{"formula": "4H-SiC", "case": "B_C, 4H polytype, charge +1, spin 1, on the quasi-cubic site of C, about Cs symmetry, nucleus: C with 4 Si at 1.89 to 1.90 Å, 3.08 Å from the atom with the most spin, mean of 2 alike", "xc": "r2SCAN on HSE06 geometries", "remark": "the ground state is unsure; in a test radical the isotropic part was over 25% off the all-electron value", "¹³C Fermi contact term a [MHz]": 10.3, "¹³C anisotropic hyperfine parameter b (A∥ = a + 2b) [MHz]": 4.85}
{"formula": "C", "sg": "Fd-3m", "case": "interstitial C next to interstitial H, charge 0, spin 1/2, about Cs symmetry, nucleus: C with 3 C at 1.32 to 1.42 Å, part of the defect and with the most spin", "xc": "hybrid DFT (HSE06)", "¹³C Fermi contact term a [MHz]": 87.9, "¹³C anisotropic hyperfine parameter b (A∥ = a + 2b) [MHz]": 79.7, "spin density integrated over the atom's Voronoi cell [electrons]": 0.667, "s contribution to the site's PAW-sphere spin magnetisation [electrons]": 0.026, "atomic p spin population ρ_p (PAW sphere) [electrons]": 0.430}